{"compound": "O at the asymmetric 52.2° grain boundary (3 -4 0)/(2 -11 10) (Σ75) in CsCl-type RuAl", "system": "lowest arrangement found, 1.5 solute atoms per nm²", "method": "GGA-PBEsol", "remark": "not checked against measurements", "segregation energy from its most stable site in bulk RuAl (negative if bound) (mean per solute atom) [eV]": -1.86}